With r²SCAN+rVV10, we obtain for a top Al atom (originally bonded to 5 F) carrying 1 NMe2 (the surface has 1 F fewer) on α-AlF3(01-12), 5c site (1.92 nm² cell) (remark: a state may be metastable) an Al Bader charge of 2.63 e, a sum of the Bader charges of the ligands of -0.74 e, an outward displacement of the Al atom of 0.20 Å, a shortest bond distance from the Al atom to the surface of 1.79 Å and a number of surface atoms still bonded to the Al atom of 5.
Calculations on a top Al atom (originally bonded to 3 O) carrying 1 OiPr (the surface has 1 H on its O atoms) on Al2O3(0001) (α phase, bare surface) (1.37 nm² cell) with r²SCAN+rVV10 yield an Al Bader charge of 2.58 e, a sum of the Bader charges of the ligands of -0.86 e, an outward displacement of the Al atom of 0.56 Å, a shortest bond distance from the Al atom to the surface of 1.73 Å and a number of surface atoms still bonded to the Al atom of 3.
With r2SCAN, we obtain for an aluminum dopant on a tin site in cassiterite (tin dioxide) a Bader charge of the Al atom in charge state +1 of 2.60 e, a Bader charge of the Al atom in charge state 0 of 2.61 e and a Bader charge of the Al atom in charge state -1 of 2.60 e.
With PBEsol, we obtain for Al_N in an amorphous-SiO2 stack between TiN(001) electrodes carrying 1.7×10¹⁴ additional O per cm² (2.0 Å from the electrode's outer plane at interface 1, at a site bonded to 5 Ti, 8.6×10¹³ per cm²) (remark: one site in one model; the defect moves or rebonds away from this site) a Bader charge on Al of 0.96 e.